DFT results

Y2CuZn4Ga3 (space group P-4m2) by hybrid DFT (HSE06) -> average volume per atom 18.0 Å^3/atom
MgSn<sub>3</sub>O<sub>4</sub> (space group P4mm), pressurized to 1 GPa by r²SCAN+D3(BJ) -> theoretical minimum direct energy gap 2.034 eV
Ag<sub>2</sub>CoSnS<sub>4</sub> (space group I-4), (001) in-plane biaxial strain of +0.5% by DFT-PBEsol -> highest spin moment of any atom 1.911 Bohr magnetons, strain energy 0.189 meV per atom, average in-plane normal stress (+ tensile, − compressive) 0.283 GPa
Ta<sub>2</sub>MoPt (space group P4/mmm) by DFT (r2SCAN) -> average volume per atom 16.6 Å^3/atom
AuAg (space group I4<sub>1</sub>/amd), initial space group I41/amd by WC -> average volume per atom 17.0 Å^3/atom
NbRuIrCu (space group Pmmm), (001) in-plane biaxial strain of +1.2% by optB88-vdW -> average volume per atom 14.7 Å^3/atom
wurtzite MgS by hybrid DFT (HSE06) -> ρ 2.063 g/cm³, avg. NN distance r<sub>NN</sub> 2.450 Å, cell parameter a 4.031 Å, c lattice constant 6.450 Å, shortest distance between magnesium and a neighbouring atom 2.450 Å; vs experimental value: MgS (cubic, Fm-3m): density 2.68 g/cm³ (298 K)
In2Ga3As4Sb (space group R3m) by WC -> theoretical electronic band gap 0.00 eV
Mg<sub>3</sub>Cu<sub>2</sub>In<sub>2</sub> (space group R-3m) by hybrid DFT (HSE06) -> bulk elastic modulus 56 GPa
Ti<sub>2</sub>InC (space group R3m) by DFT (r2SCAN) -> ρ 6.147 g/cm³, avg. NN distance r<sub>NN</sub> 2.346 Å, cell parameter a 3.126 Å, c lattice constant 21.31 Å, average distance from the In site to its 13 nearest neighbors 3.118 Å; vs experimental value: Ti2InC (P63/mmc): density 6.2 g/cm³ (theoretical density from lattice parameters)
Ti<sub>4</sub>TaSi<sub>5</sub> (space group P4/mmm), at the lattice parameters of Ti<sub>4</sub>TaAl<sub>5</sub> by DFT-PBEsol -> average DOS within approximately ±0.2 eV of the Fermi level 0.622 states/eV per atom
ordered IrGa<sub>0.2</sub>Al<sub>0.8</sub> (space group P4/mmm) by WC -> average DOS within approximately ±0.2 eV of the Fermi level 0.358 states/eV per atom
W2Mo2CrN5 (space group P3m1), +1.5% uniaxial strain along [0001] by DFT (r2SCAN) -> mean transverse strain ε<sub>trans</sub> -0.355 %
FeIr3 (space group I4/mmm) by HSE03 -> average volume per atom 13.8 Å^3/atom
Rb2NaNbO4 (space group I-42m) by DFT-PBEsol (remark: without LO-TO splitting) -> highest phonon wavenumber at q = 0 (without LO–TO splitting) 781 1/cm
C<sub>22</sub>H<sub>12</sub>S<sub>4</sub> (space group P-1), pressurized to 2 GPa by HSE06+D3 -> theoretical electronic band gap 2.17 eV